rev-vdW-DF2 predicts that CH3OH adsorbed on Ir(211) precovered with 1.6 hfac per nm² (1.82 nm² cell, hfac: hexafluoroacetylacetonate) has a shortest bond from adsorbate O to surface Ir of 2.18 Å, a longest C-H bond length within the adsorbate of 1.10 Å, a C-O bond length within the adsorbate of 1.46 Å and a O-H bond length within the adsorbate of 0.98 Å.